Crystal, Symmetry, Case, Theory, Remark, Surface energy [J/m2]
CuAlTe2 (copper aluminium ditelluride), I-42d, "(110) slab, 6.4 Å thick film", PBE+D4, doubtful: it includes the strain energy of another functional's geometry, 0.50
Pt3S2Se4 (010), C2/m, 5.6 Å thick film, DFT (LDA), doubtful: it includes the strain energy of another functional's geometry, 1.29
B2 MgY (110), Pm-3m, 10.8 Å thick film, SevenNet-0 (machine-learned potential), -, 0.62
YAlO3 (yttrium monoaluminate), R-3c, "(11-20) slab, 7.9 Å thick film", DFT-PBEsol, -, 1.43
VBC, P-6m2, "(11-20) surface, 6.9 Å film", PET-OMat-S (machine-learned potential), -, 1.94
In2PAs, P213, "(001) surface, 11.1 Å film", DFT-PBE, -, 0.39
GaAlSb2 (100), P-4m2, 19.6 Å thick film, DFT-PBEsol, -, 0.61
Ba2LaTaO6, C2/m, "(010) surface, 9.1 Å film", SevenNet-0 (machine-learned potential), -, 1.00